{"formula": "BaPdGe3", "sg": "#107", "xc": "r2SCAN+rVV10", "density [g/cm³]": 7.14, "energy above competing phases [meV/atom]": -52, "cohesive energy [eV/atom]": 4.38, "states at Fermi level [per eV per atom]": 0.34}
{"formula": "Be2PI", "sg": "#33", "xc": "r2SCAN meta-GGA", "density [g/cm³]": 3.65, "energy above competing phases [meV/atom]": 114, "cohesive energy [eV/atom]": 3.40}